Computed values

crystal, functional, remark, k_hop per path along the easiest direction (T = 25 °C) [s⁻¹], k_hop per path along the easiest direction (T = 100 °C) [s⁻¹], k_hop per path along the easiest direction (T = 250 °C) [s⁻¹], k_hop per path along the easiest direction (T = 400 °C) [s⁻¹]
a single Ru adatom on one layer of pseudomorphic Pd on Cu(100), transition-state theory on PBEsol with r²SCAN+rVV10's prefactor, "not checked against measurements; the adatom is metastable, as it's lower once it enters or rearranges the surface; the adatom is partly embedded, or the surface buckles under it; probably depends on the cell's size; the added element's arrangement is assumed", 14, 2700, 1.1e+06, 3.1e+07
individual Rh atom on an uncovered TiN(100) substrate, transition-state theory on rev-vdW-DF2 with r²SCAN+rVV10's prefactor, the same calculation in r2SCAN+rVV10 missed its lab check on barriers; the program warned about an electronic state, 56000, 1.5e+06, 6e+07, 4.7e+08
single Ru adatom on W_1ML/Ru(0001) (pseudomorphic), transition-state theory on r²SCAN+rVV10, not checked against measurements; the added element's arrangement is assumed, 850000, 1.8e+07, 5.6e+08, 3.9e+09
single Mo adatom on Pd-substituted Co(0001) (Pd in 1/4 of the top layer), transition-state theory on RPBE, not checked against measurements; functionals disagree on its spin; the added element's arrangement is assumed, 0.0081, 8.4, 23000, 1.9e+06